With r²SCAN+rVV10, we obtain for MoK3S3 in P-62m a density of 2.65 g/cm^3 and an energy of cohesion of 3.66 eV per atom. Calculations on CsNaBa2I4 in P21/c with r²SCAN+rVV10 yield a net magnetization of 0.00 Bohr magnetons per atom. With r²SCAN+rVV10, we obtain for chalcopyrite LiInSe2 in I-42d a density of 4.49 g/cm^3, a formation energy with respect to competing phases of -73 meV per atom and an energy of cohesion of 3.44 eV per atom. Experimentally, LiInSe2 (orthorhombic, Pna21) has a density of 4.47 g/cm³. Calculations on Co7Ge in Im-3m (compare: mixture) with RPBE yield a V0 (RPBE) of 11.66 Å³/atom, an energy of formation E_f at the RPBE level of 0.041 eV per atom and a maximum local magnetic moment (RPBE) of 1.83 Bohr magnetons. With DFT-r2SCAN, we obtain for RuKF4 in Cmcm a density of 3.77 g/cm^3, a formation energy with respect to competing phases of 85 meV per atom and an energy of cohesion of 4.06 eV per atom. With DFT-r2SCAN, we obtain for ZnCuLaAs2 in P3m1 a cell volume per atom of 21.2 Å³/atom. With DFT-r2SCAN, we obtain for K3Au5In in Imma a net magnetization of 0.00 Bohr magnetons per atom. Calculations on calcium metaborate (CaB2O4) in Aea2 with DFT-PBE yield a density of 2.61 g/cm^3, a formation energy with respect to competing phases of 18 meV per atom and an energy of cohesion of 6.54 eV per atom. In the lab, CaB2O4 (calciborite, Pccn) shows a density of 2.89 g/cm³ (calculated from X-ray cell).